Q: What does r²SCAN+SOC give for rhombohedral Fr₂KGa₃F₁₂ (R-3m)?
A: The valence-band spin-splitting energy is 0.00 meV, the spin-splitting coefficient αVB is 0.00 eV Å, the conduction band spin-splitting energy is 0.00 meV and the linear spin-splitting coefficient of the conduction band is 0.00 eV Å.